1. BaZn4Ge3 (No. 123): DFT (r2SCAN) plasma frequency 3.27 eV, √⟨v_F²⟩ 5.99 ×10⁵ m/s, ρ·λ 30.6 ×10⁻¹⁶ Ω m², minimum plasma frequency 3.10 eV, max. plasma freq. 3.36 eV, ρλ product along the best axis 30.4 ×10⁻¹⁶ Ω m²
2. NiGeTe4 (No. 10): r²SCAN+rVV10 plasma frequency 3.78 eV, √⟨v_F²⟩ 4.90 ×10⁵ m/s, ρ·λ 18.1 ×10⁻¹⁶ Ω m², minimum plasma frequency 3.63 eV, max. plasma freq. 3.99 eV, ρλ product along the best axis 16.1 ×10⁻¹⁶ Ω m²
3. Sc2MgRh (No. 71): DFT (r2SCAN) plasma frequency 3.22 eV, √⟨v_F²⟩ 4.09 ×10⁵ m/s, ρ·λ 21.1 ×10⁻¹⁶ Ω m², minimum plasma frequency 2.92 eV, max. plasma freq. 3.39 eV, ρλ product along the best axis 17.9 ×10⁻¹⁶ Ω m²
4. Zr3BBi (No. 63): DFT (r2SCAN) plasma frequency 3.31 eV, √⟨v_F²⟩ 4.19 ×10⁵ m/s, ρ·λ 19.5 ×10⁻¹⁶ Ω m², minimum plasma frequency 2.90 eV, max. plasma freq. 4.00 eV, ρλ product along the best axis 13.6 ×10⁻¹⁶ Ω m²
5. ScGa (P4/mmm): DFT (r2SCAN) plasma frequency 4.13 eV, √⟨v_F²⟩ 4.74 ×10⁵ m/s, ρ·λ 15.9 ×10⁻¹⁶ Ω m², minimum plasma frequency 3.56 eV, max. plasma freq. 4.38 eV, ρλ product along the best axis 15.1 ×10⁻¹⁶ Ω m²
6. CaYGaGe (No. 38): DFT (r2SCAN) plasma frequency 2.83 eV, √⟨v_F²⟩ 3.82 ×10⁵ m/s, ρ·λ 25.2 ×10⁻¹⁶ Ω m², minimum plasma frequency 2.24 eV, max. plasma freq. 3.11 eV, ρλ product along the best axis 21.8 ×10⁻¹⁶ Ω m²
7. Pd2AuAl3 (No. 123): DFT (r2SCAN) plasma frequency 7.64 eV, √⟨v_F²⟩ 11.8 ×10⁵ m/s, ρ·λ 10.1 ×10⁻¹⁶ Ω m², minimum plasma frequency 7.14 eV, max. plasma freq. 7.88 eV, ρλ product along the best axis 9.65 ×10⁻¹⁶ Ω m²
8. Pd6SnAs (No. 123): DFT (r2SCAN) plasma frequency 3.22 eV, √⟨v_F²⟩ 3.68 ×10⁵ m/s, ρ·λ 18.6 ×10⁻¹⁶ Ω m², minimum plasma frequency 3.03 eV, max. plasma freq. 3.31 eV, ρλ product along the best axis 17.1 ×10⁻¹⁶ Ω m²
9. HfTi4Ta (C2/m): DFT (r2SCAN) plasma frequency 3.07 eV, √⟨v_F²⟩ 2.29 ×10⁵ m/s, ρ·λ 12.7 ×10⁻¹⁶ Ω m², minimum plasma frequency 2.41 eV, max. plasma freq. 3.40 eV, ρλ product along the best axis 10.5 ×10⁻¹⁶ Ω m²
10. LaAgSi (No. 186): DFT (r2SCAN) plasma frequency 1.87 eV, √⟨v_F²⟩ 4.66 ×10⁵ m/s, ρ·λ 72.9 ×10⁻¹⁶ Ω m², minimum plasma frequency 0.96 eV, max. plasma freq. 2.18 eV, ρλ product along the best axis 55.6 ×10⁻¹⁶ Ω m²
11. NbCrSi4 (No. 12): DFT (r2SCAN) plasma frequency 3.65 eV, √⟨v_F²⟩ 4.53 ×10⁵ m/s, ρ·λ 17.4 ×10⁻¹⁶ Ω m², minimum plasma frequency 2.59 eV, max. plasma freq. 4.59 eV, ρλ product along the best axis 12.4 ×10⁻¹⁶ Ω m²
12. Y6SbP2Te3 (No. 12): r²SCAN+rVV10 plasma frequency 2.51 eV, √⟨v_F²⟩ 4.81 ×10⁵ m/s, ρ·λ 40.0 ×10⁻¹⁶ Ω m², minimum plasma frequency 2.06 eV, max. plasma freq. 3.03 eV, ρλ product along the best axis 26.9 ×10⁻¹⁶ Ω m²
13. Sc5Ni4Si6 (No. 71): DFT (r2SCAN) plasma frequency 1.96 eV, √⟨v_F²⟩ 2.86 ×10⁵ m/s, ρ·λ 41.6 ×10⁻¹⁶ Ω m², minimum plasma frequency 1.28 eV, max. plasma freq. 2.65 eV, ρλ product along the best axis 25.1 ×10⁻¹⁶ Ω m²
14. CaYAuZn (No. 216): DFT (r2SCAN) plasma frequency 5.01 eV, √⟨v_F²⟩ 6.23 ×10⁵ m/s, ρ·λ 12.9 ×10⁻¹⁶ Ω m²
15. Y6CoGa2 (No. 189): DFT (r2SCAN) plasma frequency 2.52 eV, √⟨v_F²⟩ 2.68 ×10⁵ m/s, ρ·λ 24.7 ×10⁻¹⁶ Ω m², minimum plasma frequency 1.35 eV, max. plasma freq. 3.93 eV, ρλ product along the best axis 11.5 ×10⁻¹⁶ Ω m²
16. Sc5CoPt4 (No. 123): DFT (r2SCAN) plasma frequency 5.32 eV, √⟨v_F²⟩ 6.00 ×10⁵ m/s, ρ·λ 11.9 ×10⁻¹⁶ Ω m², minimum plasma frequency 1.99 eV, max. plasma freq. 6.36 eV, ρλ product along the best axis 8.65 ×10⁻¹⁶ Ω m²